DFT results

Calculations on an Al atom (in C4H10AlO; bonded to O and C, and to Cl of the surface) of reacted AlMe2(OiPr) (split into C4H10AlClO (with Cl from the slab, with no bond to the surface) and CH3 (on Si)) on Si(111), with one Cl on each top Si atom (coverage 0.87 per nm²) with HSE06 ΔSCF on r2SCAN+rVV10 geometries (remark: not checked against measurements; other products may be lower) yield a core-level Al 2p3/2 binding-energy shift (relative to Al bonded to O and 2 C in gaseous AlMe2(OiPr)) of 0.27 eV.
Calculations on a surface Al atom (bonded to 3 O, and to C of the adsorbate; 0.5 Å above the adsorbate-free surface's top heavy atom) beside intact adsorbed C2H2 on clean α-Al2O3(0001) surface (coverage 0.73 per nm²) with PBEsol ΔSCF on r2SCAN+rVV10 geometries yield a core-level Al 2p3/2 binding-energy shift (relative to the substrate's own line) of -0.42 eV.
With HSE06 ΔSCF on r2SCAN+rVV10 geometries, we obtain for a surface Al atom (bonded to 3 N, and to 2 F of the adsorbate; 1.6 Å below the adsorbate-free surface's top heavy atom) beside reacted WF6 (turned into F6OW (with O from the slab, on Al)) on AlN(10-10), with one OH on each top Al and one H on each top N (coverage 1.08 per nm²) (remark: its lab check passed, but had no case like this; the surface is metastable, as it has a lower form; other products may be lower) a core-level Al 2p3/2 binding-energy shift (relative to the substrate's own line) of 1.00 eV.
Calculations on an Al atom (bonded to 3 I, and to O of the surface) of intact adsorbed AlI3 on (101) surface of α-cristobalite SiO2 with a single-silanol density of 4.9 nm⁻² (coverage 0.61 per nm²) with HSE06 ΔSCF on r2SCAN+rVV10 geometries (remark: not checked against measurements) yield a core-level Al 2p3/2 binding-energy shift (relative to Al bonded to 3 I in gaseous AlI3) of -0.85 eV.